Computed values

Q: What does r2SCAN+rVV10 give for CH3F adsorbed on bare α-Al2O3(0001) (coverage 0.73 per nm², intact)?
A: The shortest bond from adsorbate F to surface Al is 1.89 Å, the largest change in C-F bond length on adsorption is 0.075 Å and the largest change in C-H bond length on adsorption is -0.006 Å.